We ran r2SCAN meta-GGA on orthorhombic Mo4N3 (Imm2, #44) and found that its density is 9.31 g/cm³, its energy above competing phases is 4 meV/atom, its cohesive energy is 5.73 eV/atom and its states at Fermi level is 0.41 per eV per atom.
We ran r2SCAN meta-GGA on orthorhombic Zr2N (Pmmn, #59) and found that its volume is 16.3 Å³/atom.
When hexagonal Sc10Ge3Te3 (P-62m, #189) is calculated with r²SCAN+rVV10, the bulk modulus is 84 GPa.
We ran r²SCAN+rVV10 on hexagonal Cs6MgTe4 (P6_3mc, #186) and found that its density is 4.09 g/cm³, its energy above competing phases is -12 meV/atom and its cohesive energy is 2.78 eV/atom.
When In3GaBi4 (I-42m) is calculated with r²SCAN+rVV10, the density is 7.18 g/cm³, the energy above competing phases is 6 meV/atom, the cohesive energy is 2.67 eV/atom and the states at Fermi level is 0.03 per eV per atom.
We ran r2SCAN meta-GGA on a monoclinic Ti16C5N3(001) slab (Cm, #8) and found that its surface energy is 2.42 J/m2.
We ran HSE06 hybrid DFT on orthorhombic BaB4O7 (Pnma, #62) and found that its calculated least direct gap is 8.54 eV.
When YCo4B (P6/mmm) is calculated with r2SCAN meta-GGA, the bulk modulus is 165 GPa.
We ran r²SCAN+U on triclinic Mg4Mn5Te3O18 (P-1, #2) (remark: the magnetic order is undecided) and found that its magnetic moment is 0.17 μB/atom.
When Ba9Nb10O30 (P-1) is calculated with r2SCAN meta-GGA, the calculated band gap is 0.00 eV.
When α-Zr5Si4 is calculated with r2SCAN meta-GGA, the shear modulus is 89 GPa and the Young's modulus is 220 GPa.
We ran r²SCAN+rVV10 on chalcopyrite CuInS2 and found that its density is 4.81 g/cm³, its energy above competing phases is -33 meV/atom and its cohesive energy is 3.87 eV/atom. In experiments on CuInS2 (I-42d), the density is 4.75 g/cm³ (chalcopyrite).
We ran r²SCAN, against HSE06's band edges on a Ru-for-P substitution (Ru_P) in β-ZnP2 (P2_1/c, #14) and found that its defect's donor level, below the conduction-band bottom is 0.80 eV, its defect's acceptor level, above the valence-band top is 0.64 eV and its defect's deepest level, from the nearer band edge is 0.64 eV.
When orthorhombic Ga5As3Se3 (Pmm2, #25) is calculated with HSE06 hybrid DFT, the calculated band gap is 1.41 eV. Experimentally, Ga2.5As1.5Se1.5 (alloy, sphalerite, F-43m) has a band gap of 1.6 eV (conductivity and Hall vs temperature).
When a He interstitial (He_i) in tetragonal LaFeAsO (P4/nmm, #129) is calculated with r2SCAN meta-GGA, the binding energy of one added He atom is -1.50 eV, the volume that one added He atom takes up is 7.4 Å³ and the change of the cell's net moment with one He atom added is 0.00 μB.
We ran r2SCAN meta-GGA on a monoclinic Cu4MnTe4(001) slab (C2/m, #12) (slab: large) and found that its adsorption energy of H2O by r2SCAN is -0.10 eV, its adsorption energy of NH3 by r2SCAN is -0.09 eV and its adsorption energy of H2O less that of NH3 by r2SCAN is -0.008 eV.
When CaCu5-type ThFe5 is calculated with r2SCAN meta-GGA, the density is 9.27 g/cm³, the energy above competing phases is 17 meV/atom, the cohesive energy is 4.86 eV/atom and the states at Fermi level is 0.70 per eV per atom.
We ran r2SCAN meta-GGA on a tetragonal V2SiO5(001) slab (I4_1/amd, #141) and found that its ionization potential is 4.59 eV.
When a neutral vacancy on the N sublattice (v_N) in tetragonal TiV2N (I4/mmm, #139) (N-rich regime) is calculated with r2SCAN meta-GGA, the formation energy is 4.44 eV.
We ran r2SCAN meta-GGA on tetragonal Ti3Cu2 (I4/mmm, #139) and found that its shear modulus is 55 GPa and its Young's modulus is 146 GPa.
When Ba2NiWO6 (Fm-3m) (start: r²SCAN) is calculated with spin-polarised G0W0@r²SCAN (with r²SCAN+U's spin-orbit coupling added), the band gap by G0W0 from r2SCAN with spin-orbit coupling is 3.96 eV, the splitting of the conduction edge between the spins by G0W0 from r2SCAN with spin-orbit coupling is 0.00 eV and the margin from the conduction edge up to the lowest empty d level by G0W0 from r2SCAN with spin-orbit coupling is 0.00 eV.
When a monoclinic Na6GaAs3(001) slab (P2_1/c, #14) is calculated with r²SCAN+rVV10, the surface energy is 0.42 J/m2.
When a monoclinic Hf2Ti2N3(201) slab (C2/m, #12) is calculated with r2SCAN meta-GGA, the surface energy is 1.92 J/m2.
We ran r2SCAN meta-GGA on orthorhombic Sc2Pt3Si5 (Ibam, #72) and found that its magnetic moment is 0.00 μB/atom.
We ran r2SCAN meta-GGA on a tetragonal Sr3Nb2O7(110) slab (I4/mmm, #139) and found that its surface energy is 1.18 J/m2.
We ran DD-r²SCANH with spin-orbit coupling on rhombohedral Bi2SnS4 (R-3m, #166) and found that its excess of the least direct gap over the band gap by DD-r2SCANH is 0.18 eV.
When orthorhombic SrGeO3 (P2_12_12_1, #19) is calculated with r2SCAN meta-GGA, the density is 4.61 g/cm³, the energy above competing phases is 38 meV/atom and the cohesive energy is 5.32 eV/atom. In the lab, SrGeO3 (triclinic, P-1) shows a density of 4.47 g/cm³ (direct density measurement).
When cubic In3GaP4 (P-43m, #215) is calculated with HSE06 hybrid DFT, the formation energy is -0.36 eV/atom.
We ran HSE06 hybrid DFT on monoclinic Cu2CdGeTe2Se2 (C2, #5) and found that its volume is 26.0 Å³/atom.
We ran r2SCAN meta-GGA on Fe2Al3 (Cm) (no spin) and found that its formation energy is -0.15 eV/atom.
When orthorhombic Tc3Fe13 (Amm2, #38) is calculated with r2SCAN meta-GGA, the volume is 12.2 Å³/atom.
We ran the study of doping limits (r²SCAN+rVV10, against HSE06's band edges) on monoclinic Ga2AlAsTe3 (Cm, #8) and found that its n-type doping limit below the conduction-band bottom is 0.232 eV.